Computed values

We ran DFT (r2SCAN) on SiGe [#69] ((001) biaxial strain, ε = -1%) and found that its lattice parameter a is 3.877 Å, its lattice parameter b is 9.401 Å, its c-axis lattice parameter is 9.777 Å, its density is 3.755 g/cm³, its average nearest-neighbor distance is 2.376 Å and its minimum first-shell distance around Si is 2.337 Å. We ran SCAN on Ni2CuIn intermetallic [#123] (remark: doubtful) and found that its mean Fermi velocity ⟨vF⟩ is 4.068 10⁵ m/s. When CdMg3S4 (cadmium magnesium sulfide) [#25] is calculated with SG4 (remark: without LO-TO splitting), the highest optical phonon frequency at Γ is 355 cm-1. When AlPSe4 [#82] is calculated with DFT-PBEsol, the softest optical mode frequency at q = 0 (negative if unstable) is 55.51 cm-1, the average high-frequency dielectric constant is 7.310 and the static refractive index n(0) averaged over directions is 2.704. When MgZrCu4 [F-43m] is calculated with WC (remark: without LO-TO splitting), the highest optical phonon frequency at Γ is 330 cm-1. When Sc2TiNbGe2 (scandium titanium niobium germanide) [#115] is calculated with BEEF-vdW (remark: doubtful: it includes the strain energy of another functional's geometry), the E_form is -0.66 eV/atom. When VPt intermetallic [#123] is calculated with RPA@PBEsol (remark: doubtful: it includes the strain energy of another functional's geometry), the energy relative to the Pmma phase is 17.96 meV/atom. When TiTaP [Pmmn] (on the lattice of TiVP) is calculated with HSE03, the mean density of states in a window of roughly ±0.2 eV centred on EF is 0.381 states/eV per atom. We ran hybrid DFT (HSE06) on BaMg2S3 (barium magnesium sulfide) [#164] (remark: doubtful: it includes the strain energy of another functional's geometry) and found that its E_form is -1.67 eV/atom. We ran DFT-PBEsol on Ga5P4Sb [#119] (remark: without LO-TO splitting) and found that its highest optical phonon frequency at Γ is 366 cm-1. We ran DFT-PBEsol on KLaIn2I6 (potassium lanthanum indium iodide) [#146] and found that its direction-averaged hole mass mh (harmonic mean) is 0.746 m_e, its polycrystalline shear modulus in the Voigt-Reuss-Hill approximation is 2.29 GPa, its aggregate Young's modulus Y (VRH) is 6.42 GPa, its elastic modulus C11 is 16.61 GPa and its elastic modulus C12 is 13.46 GPa. We ran HISS+SOC on InHg2AgSe2S2 [#8] and found that its computed bandgap is 0.74 eV. We ran SCAN on SrNaTeI [#160] and found that its computed bandgap is 3.13 eV. When ZnMgAsI [#166] is calculated with r2SCAN0, the computed bandgap is 2.54 eV. When InGa2N2As [Imm2] (+1.5% biaxial strain in the (001) plane) is calculated with DFT-PBEsol, the atomic volume is 16.1 Å3/atom. We ran DFT-PBEsol on SrBi2O6 (strontium bismuth oxide) [#162] and found that its softest optical mode frequency at q = 0 (negative if unstable) is 81.66 cm-1, its lattice thermal conductivity at 300 K, averaged over x, y and z is 5.096 W/mK, its κ_lat ⊥ c at 300 K is 6.078 W/mK, its phonon thermal conductivity along the c-axis at 300 K is 3.131 W/mK and its average lattice thermal conductivity of the isotopically pure crystal at 300 K is 5.103 W/mK. We ran DD-r2SCANH on Mg6NPBi2 [#225] and found that its computed bandgap is 1.17 eV. We ran PET-MAD-S 1.6 (machine-learned potential) on BiKSSe [#160] (remark: without LO-TO splitting) and found that its highest optical phonon frequency at Γ is 224 cm-1. When Sc2AsTe [#166] is calculated with TM, the mean density of states in a window of roughly ±0.2 eV centred on EF is 0.444 states/eV per atom and the mean Fermi velocity ⟨vF⟩ is 4.948 10⁵ m/s. We ran HISS on LiIn3 intermetallic [#139] and found that its mean density of states in a window of roughly ±0.2 eV centred on EF is 0.328 states/eV per atom and its mean Fermi velocity ⟨vF⟩ is 12.54 10⁵ m/s. We ran MACE-MPA-0 (machine-learned potential) on ScZrGe4 (scandium zirconium germanide) [#216] and found that its E_form is -0.11 eV/atom. We ran hybrid DFT (HSE06) on NaGdSe2 (sodium gadolinium selenide) [#166] ((0001) biaxial strain, ε = -2.4%) and found that its softest optical mode frequency at q = 0 (negative if unstable) is 109.4 cm-1. We ran DFT-PBEsol on TaRh intermetallic [#123] and found that its elastic modulus C13 is 193.9 GPa, its elastic modulus C33 is 426.4 GPa, its elastic modulus C44 is 122.8 GPa, its ħω_p (directional average) is 7.517 eV, its basal-plane Drude plasma energy ħω_p is 7.451 eV and its intraband plasma frequency ωp (E ∥ c) is 7.647 eV. We ran r2SCAN+rVV10 on Sn2Pb4SeSTe4 [#5] and found that its atomic volume is 31.2 Å3/atom. We ran DFT (r2SCAN) on Mg2SiTe2Se2 [#42] and found that its atomic volume is 30.7 Å3/atom. When 27R-silicon carbide [#160] (-1.5% strain applied along the [1-100] axis) is calculated with DFT (r2SCAN), the strain energy Es is 3.677 meV/atom and the longitudinal stress in uniaxial tension (+) or compression (−) is -7.623 GPa. When Ti3IrCo2 intermetallic [#123] is calculated with DFT-PBEsol, the atomic volume is 13.3 Å3/atom. We ran PBEsol+SOC on MoPt [Amm2] and found that its mean density of states in a window of roughly ±0.2 eV centred on EF is 0.716 states/eV per atom. When RuNiCu intermetallic [#156] is calculated with hybrid DFT (HSE06), the atomic volume is 12.1 Å3/atom. We ran DFT (r2SCAN) on Pd7Cu [Fm-3m] (remark: doubtful) and found that its mean density of states in a window of roughly ±0.2 eV centred on EF is 1.448 states/eV per atom. When Mn2CoGe (manganese cobalt germanide) [#216] (+0.75% strain applied along the [001] axis) is calculated with DFT-PBEsol (remark: doubtful; without LO-TO splitting), the highest optical phonon frequency at Γ is 268 cm-1. We ran DFT (r2SCAN) on PbHfGe2O8 [#65] (using the HfSnGe2O8 cell parameters) and found that its average nearest-neighbor distance is 1.908 Å and its average distance from the Pb site to its 6 nearest neighbors is 2.121 Å.